Formula; Space group; System; Functional; Remark; Result
Ga5B3N7Sb; P3m1; -; r2SCAN+rVV10; -; density of states within about 0.4 eV of the Fermi level 0.058 states/eV per atom
SrCuTeO6; P-31m; -; DFT (r2SCAN); -; "density of states within about 0.4 eV of the Fermi level 0.286 states/eV per atom; spin polarisation near the Fermi level 51.13 %; largest spin moment on one atom 0.209 μB; energy relative to the P312 order 274.9 meV/atom"
Ta4V6GaSi; P-3m1; -; DFT (LDA); -; density of states within about 0.4 eV of the Fermi level 1.056 states/eV per atom
Au9Zn2; C2/m; -; DFT (PBEsol); -; density of states within about 0.4 eV of the Fermi level 0.282 states/eV per atom
Pt3PdTe8; R-3m; at the lattice parameters of Pt3PdSe8; HSE06+D3(BJ); -; density of states within about 0.4 eV of the Fermi level 0.367 states/eV per atom
Zr10Cu4InGa; Cmmm; at 5 GPa; DFT (r2SCAN); -; density of states within about 0.4 eV of the Fermi level 0.786 states/eV per atom
PdRh3Ni4As2P2; Amm2; -; HSE12; -; density of states within about 0.4 eV of the Fermi level 0.230 states/eV per atom
SnGePb4; P-3m1; -; MS1; -; density of states within about 0.4 eV of the Fermi level 0.275 states/eV per atom
W4SO7; R3; -; DFT (r2SCAN); -; density of states within about 0.4 eV of the Fermi level 0.454 states/eV per atom
Hf3NbAl12; Im-3m; -; DFT (PBEsol); -; density of states within about 0.4 eV of the Fermi level 0.499 states/eV per atom
NbSn3SSe7; P3m1; -; HSE06+D3(BJ); -; density of states within about 0.4 eV of the Fermi level 0.150 states/eV per atom
HfZr2Pd4As4; Pm; +1.5% axial strain in the [001] direction; hybrid DFT (HSE06); doubtful: the average over energy may be far from the value at the Fermi level itself, and can even change the other way; density of states within about 0.4 eV of the Fermi level 0.117 states/eV per atom